monoclinic FeMn$_2$ (C2/c, No. 15)
functional: r²SCAN
C$_{44}$: 47.8 GPa
C$_{55}$: 59.4 GPa
C$_{66}$: 83.1 GPa
C$_{15}$: 3.8 GPa
C$_{25}$: -0.8 GPa
C$_{35}$: -9.1 GPa

cubic BiK$_2$Cs (Fm$\bar{3}$m, No. 225)
functional: r2SCAN shifted to the HSE06 gap + spin-orbit coupling
α$_{direct}$ at λ = 589 nm: 24 per μm
ideal solar conversion efficiency of a 0.5 micron thick PV cell without phonon-assisted absorption: 19.3 %